Computed values

Formula; Case; Theory; Result
gaseous Ir(thd)(CO)⁺; doublet, cation of: carbonyl(2,2,6,6-tetramethyl-3,5-heptanedionato)iridium; ωB97X-D3(BJ); "shortest Ir-O distance (center to ligand) 1.939 Å; longest Ir-O distance (center to ligand) 1.962 Å; Ir-C distance (center to ligand) 1.924 Å; smallest C-Ir-O angle 89 degrees; largest C-Ir-O angle 177 degrees; O-Ir-O angle 95 degrees"
gaseous IrO2(OH); name: hydroxodioxoiridium; ωB97X-D3(BJ); "shortest Ir-O distance (center to ligand) 1.670 Å; longest Ir-O distance (center to ligand) 1.879 Å; smallest O-Ir-O angle 112 degrees; largest O-Ir-O angle 137 degrees"